| formula | system | functional | remark | result |
|---|---|---|---|---|
| grain-boundary Sb in bcc Mo, S3 (112)[1-10] symmetric tilt boundary | one solute per 0.73 nm² of GB, occupying the most loosely packed Mo site | DFT-r2SCAN | this method missed its lab check | segregation energy from a substitutional site in bulk Mo (negative if bound) -0.32 eV |
| interfacial Sb at coincident Mo(001)/TiN(001) | area per solute 0.79 nm², supercell with 8:9 surface cells, rotation angle 45°, in-plane strains in TiN of -0.7% and -0.7% | RPBE | not checked against measurements; an idealized interface, with no sites tried inside the TiN | segregation energy from a substitutional site in bulk Mo (negative if bound) (most stable site) -1.41 eV |